Simulation summary

Sr8Al11MoO24Se2 in P1, triclinic by HSE06 -> computed band-gap energy 1.98 eV
Zn2Mn2Nb2O9 in P-3c1 by HSE06 -> computed band-gap energy 3.02 eV
AlVO3 in R-3, rhombohedral by r2SCAN+rVV10 -> electron DOS mass 7.75 mₑ, hole density-of-states effective mass 5.97 mₑ, closest approach in energy of the next band to the lowest conduction band in the vicinity of the CBM 0.21 eV, electron effective mass in the lightest direction 3.72 mₑ, heaviest principal electron mass 16.55 mₑ, splitting between the spin-up and spin-down conduction band minima 0.00 eV
silver tellurite in P21/c, monoclinic by the study of doping limits (r2SCAN, against HSE06's band edges) -> n-type doping limit below the conduction band minimum 1.40 eV